Compound  Symmetry  Theory  Total (electronic + ionic) dielectric constant  experiment
BaSb2Se4  P21/c  r2SCAN+rVV10  30.2  -
AgCd2InS4  Pmn21  DFT (r2SCAN)  9.1  -
B2SO6  I-42d  r2SCAN+rVV10  7.3  -
LaTiTaO6  Cm  r2SCAN+rVV10  22.1  LaTiTaO6 (aeschynite, Pnma): static permittivity 24.4 (ceramic, at microwave frequency)
InGaSe3  Cc  DFT (r2SCAN)  10.8  -
Cs3V5O14  P31m  DFT (r2SCAN)  17.1  -
elpasolite Cs2NaInF6  -  DFT (r2SCAN)  6.5  -
RbYS2  R-3m  DFT (r2SCAN)  10.9  -
PbTi(BO3)2  R-3  hybrid DFT (HSE06)  44.3  -
SrS5O16  P1  r2SCAN+rVV10  5.5  -
RbAgTa2O6  R3m  DFT (r2SCAN)  180.5  -
SrCa2PN  Cc  DFT (r2SCAN)  23.8  -